| compound | symmetry | case | method | mean screening shift of O 1s [eV] |
|---|---|---|---|---|
| Bi2ZnTiO6 (bismuth zinc titanium oxide) | P1 | element: O | r²SCAN | 1.10 |